First-principles data

PBEsol gives CaBiSe₂Br in C2/m, No. 12 an electron effective mass of 0.27 m_e.
PBEsol predicts that La₂Zr₂O₇ in C2/m, No. 12 (+3% biaxial (001) strain at constant perpendicular cell length) has an electron effective mass of 0.55 m_e.
PBEsol predicts that La₃CuPbS₇ in P6₃, No. 173 has an electron effective mass of 0.64 m_e.
rev-vdW-DF2 gives MgAl2HfO6 in P-3m1 an electron effective mass of 1.58 m_e.
LDA gives HfTiN₂O in I4mm, No. 107 (remark: doubtful) an electron effective mass of 0.31 m_e.
HSE06 gives AgHgSI in Pmma, No. 51 ((001) in-plane biaxial strain of +0.8%) an electron effective mass of 0.26 m_e.
r2SCAN+D3(BJ) predicts that CdBi₂S₄ in R-3m, No. 166 (+1.5% uniaxial deformation along [1-100]) has an electron effective mass of 0.24 m_e.
r²SCAN predicts that C₆H₁₂N₃OP in R3m, No. 160 has an electron effective mass of 1.05 m_e.
SCAN gives Be₃HgSe₄ in P-43m, No. 215 an electron effective mass of 0.16 m_e.
PBEsol+D3 gives Mg₂Sn₂P₃As in C2, No. 5 an electron effective mass of 0.11 m_e.
r²SCAN predicts that CsRbH₂Cl₄ in I422, No. 97 has an electron effective mass of 0.44 m_e.
rVV10 gives C₆H₉N₃S₂ in P2₁, No. 4 ((001) in-plane biaxial strain of +1.5%) an electron effective mass of 2.00 m_e.
r2SCAN+D3(BJ) gives C₆H₆IP in P2₁/m, No. 11 (-0.8% uniaxial deformation along [010]) an electron effective mass of 1.27 m_e.
PBEsol gives Li₂CdGeSe₂Te₂ in Fmm2, No. 42 an electron effective mass of 0.24 m_e.
PBEsol predicts that CuAuAl₂Se₄ in I-4, No. 82 (pressure: 2 GPa) has an electron effective mass of 0.09 m_e.
PBEsol+D3 gives Zn₂SSe in R3m, No. 160 (pressure: 4.5 GPa) an electron effective mass of 0.14 m_e.